Cu2SiO3 (space group Cmc21), +1.6% biaxial strain in the (100) plane, other dimensions held
functional: HSE06+D3(BJ)
calculated electronic band gap: 2.74 eV

CaTlSbCl6 (space group P312, trigonal)
functional: DFT (PBEsol)
remark: doubtful
me*: 1.21 m_0

La2Ag (space group I4/mmm, tetragonal)
functional: BLYP
average Fermi velocity: 2.511 10⁵ m/s

FrBiBr6 (space group R-3, rhombohedral), (11-20) in-plane biaxial strain of +2.25%
functional: HSE06 hybrid DFT
V/N: 41.6 A^3/atom

YSc2AlN4 (space group Pmmm, orthorhombic)
functional: PBE0
calculated smallest valence-to-conduction band gap at the same k-point: 2.030 eV

Ge3Ga3Sb3SeS2 (space group P31m, trigonal), +2% strain along [11-20], no Poisson relaxation
functional: MACE-MPA-0+D3(BJ) (machine-learned potential)
remark: without LO-TO splitting
ω_max(Γ): 240 cm^-1

NaNCO (space group Cmcm, orthorhombic)
functional: rVV10
remark: without LO-TO splitting
ω_max(Γ): 2154 cm^-1

LaRh2P2 (space group I4/mmm)
functional: HSE06 hybrid DFT
calculated electronic band gap: 0.00 eV